We ran scalar-relativistic r2SCAN on a two-atom system of uncharged B and Sc in free space (positive sign corresponds to δ+ on Sc, lowest electronic state obtained) and found that its electric dipole moment μ(r = 1.4 Å) is 6.58 D, its electric dipole moment μ(r = 1.5 Å) is 6.81 D, its electric dipole moment μ(r = 1.6 Å) is 7.09 D and its electric dipole moment μ(r = 1.8 Å) is 2.96 D. When gaseous Mo(C11H19N2)2(NtBu)O (C11H19N2 has SMILES CC(C)(C)c1cc(C(C)(C)C)[n-]n1) (from the crystal with space group P-1, 2 formula units per primitive cell) is calculated with rev-vdW-DF2, the total dipole moment μ_tot is 2.28 D, the Mo-O bond length (avg.) is 1.714 Å and the Mo-N bond length (avg.) is 2.089 Å. When gaseous MoCl3(OiPr)2 is calculated with PBE0-D3(BJ), the dipole moment of the molecule, μ is 4.55 D, the energy of the highest-lying occupied molecular orbital is -6.75 eV, the calculated HOMO-LUMO separation is 3.23 eV, the zero-point correction is 527.4 kJ mol⁻¹, the molar entropy under standard conditions of pressure, 298 K is 570 J/(mol K) and the harmonic vibrational frequency of the most intense IR band is 1002 cm^-1. We ran scalar-relativistic r2SCAN on an isolated pair of neutral Na and Zn atoms (lowest electronic state found, positive if the Zn end is positive) and found that its electric dipole moment μ(r = 2.8 Å) is -1.07 D.